First-principles data

CuMg2InSe4 (space group Pmn21), (120) surface by DFT-r2SCAN → E$_{surf}$ 0.44 J m⁻²
Fe$_{3}$Pt(10-10) surface (space group P6$_{3}$/mmc) by DFT-r2SCAN → E$_{surf}$ 1.99 J m⁻²